ScBiO4 (space group Cmmm), +0.5% biaxial strain in the (010) plane; PBEsol; median energy of the optical transitions: 5.462 eV; energy relative to the unstrained cell: 0.732 meV/atom; mean in-plane stress, positive in tension: 2.161 GPa
Cd4Hf3SnO12 (space group P-1, triclinic); r2SCAN; median energy of the optical transitions: 8.493 eV
ZnTe (space group P42/mnm, tetragonal), +1.5% shear strain between [110] and [001]; r2SCAN; median energy of the optical transitions: 4.731 eV; energy relative to the unstrained cell: 0.360 meV/atom; shear stress: 0.282 GPa
AuNCO (space group Pm, monoclinic), on the lattice of AgNCO; rev-vdW-DF2; median energy of the optical transitions: 2.792 eV
ThRhAs (space group F-43m, cubic); MS2; median energy of the optical transitions: 2.917 eV
BiSeBr (space group P21/m, monoclinic), on the lattice of BiSeI; r²SCAN+D3(BJ); median energy of the optical transitions: 4.376 eV
Ta3SBr7 (space group Cm, monoclinic), -1.5% uniaxial strain along [010]; OFR2; median energy of the optical transitions: 4.754 eV
Ag2ZnSnSTe3 (space group Cm, monoclinic), +2% biaxial strain in the (001) plane; mTASK; median energy of the optical transitions: 4.123 eV